First-principles data

Formula  Symmetry  System  Functional  Result
Cr$_4$ZrSe$_8$  No. 164  +0.75% isotropic strain within the (0001) plane  DFT (r2SCAN)  density of states within about 0.4 eV of the Fermi level 0.300 states/eV per atom; spin polarisation near the Fermi level 56.26 %; largest spin moment on one atom 2.819 μB
Pd2ZrPb3  Fmm2  -  optB88-vdW  calculated band gap 0.0 eV
Ba$_3$GaO$_4$F  No. 140  -  hybrid DFT (HSE06)  energy of formation -2.8 eV per atom
Zr$_3$CO  No. 148  -  MS0  volume 15 Å³ per atom
Au$_2$CdGeS$_4$  No. 31  -  TM  calculated smallest direct gap 1.487 eV
SnTiVN$_4$  No. 36  -  r2SCAN+SOC  density of states within about 0.4 eV of the Fermi level 0.298 states/eV per atom
ordered Bi$_2$Se$_{1.5}$Te$_{1.5}$  No. 166  -  r2SCAN+D3(BJ)  energy of formation -0.3 eV per atom
Pb5S2SeTe2  I4mm  -  GW (G0W0@r2SCAN)  reflectance at 589 nm 47.91 %; refractive index at 589 nm 5.030; extinction coefficient at 589 nm 1.505; refractive index at 193 nm 1.106; extinction coefficient at 193 nm 1.677